Simulation summary

DD-PBE0 on HSE06 geometries gives Re incorporated on the Ga sublattice (Re_{Ga}) in wurtzite GaN in P6_3mc (charge +1, spin 1/2, about Cs symmetry, nucleus: Ga with 4 N at 1.93 to 1.98 Å, 3.28 Å from the atom with the most spin, mean of 2 alike) a nuclear quadrupole coupling constant (NQCC) of gallium-69 of 11.6 MHz and a N↑ − N↓ in the atom's Voronoi cell of 0.007 electrons.